Simulation summary

formula & space group & theory & result \\
\hline
PaScPb$_{2}$O$_{6}$ & C2/m & r2SCAN & volume 14.9 Å³/atom \\
ordered YCuSn$_{0.5}$Si$_{0.5}$ & P$\bar{6}$m2 & r2SCAN & calculated band gap 0.00 eV \\
Au$_6$Ge$_2$Sb & C2/m & r2SCAN & formation energy 0.07 eV/atom \\
LaAlO$_3$ (lanthanum aluminum oxide) & P$\bar{1}$ & r2SCAN & hole mass (at 13° from [1−10]) 5.4 m_e; hole mass (at 13° from [110]) 14 m_e; hole mass (at 8° from the normal to the ab plane) 19 m_e \\
Sr$_3$Mn$_2$ScO$_9$ (strontium manganese scandium oxide) & P$\bar{3}$m1 & r²SCAN+U & site moments (Mn) 2.48 μB \\
Li14MgSi4 & I-42d & r2SCAN & electron effective mass 0.39 m_e \\
TlHgIF$_2$ & P2$_1$/m & r²SCAN+rVV10 & electron mass within layers 0.63 m_e; electron density of states mass 0.62 m_e; effective density of conduction states at 300 K 1.2e+19 per cm³; distance to the next conduction band 1.03 eV; hole mass 0.98 m_e; hole mass within layers 0.88 m_e \\
CsTlPuSe$_3$ (cesium thallium plutonium selenide) & P2$_1$/m & r²SCAN+rVV10 & electrons per atom (filled shells, Pu 5f) 5.1; band centre from the valence band top (filled shells, Pu 5f) -1.36 eV; electrons per atom (filled shells, Se 4p) 4.5; band centre from the valence band top (filled shells, Se 4p) -1.74 eV \\